Computed values

Calculations on t-HfO2 (P42/nmc) (in-plane lattice fixed to the polar phase's (001) plane at -2% biaxial strain, most stable orientation of this phase) with r²SCAN+rVV10 yield an effective coordination number of Hf of 6.6, a mean Hf bond length of 2.132 angstrom, an effective coordination number of O of 3.3 and a mean O bond length of 2.132 angstrom.
Calculations on Ba2Cd3Bi4 (No. 64) (r2SCAN-relaxed structure, a < c < b) with r²SCAN + Boltzmann transport with a constant relaxation time (remark: this method missed its lab check on Hall coefficients for a constant mean free path; without dispersion, so weakly bound layers or chains may lie too far apart; the mean Hall coefficient's sign depends on the scattering that is assumed; may not be converged; so anisotropic that a polycrystal's value can lie far from the mean) yield a weak-field ordinary Hall coefficient at 295 K with the magnetic field along the a axis of -20.6 ×10⁻¹⁰ m³/C, a low-field Hall coefficient R0 for H ∥ b at T = 295 K of -0.789 ×10⁻¹⁰ m³/C, a low-field ordinary Hall coefficient RH at 295 K for B ∥ c of -5.42 ×10⁻¹⁰ m³/C and an orientation-averaged normal Hall coefficient at 295 K (low field, negative for n-type conduction) of -8.94 ×10⁻¹⁰ m³/C.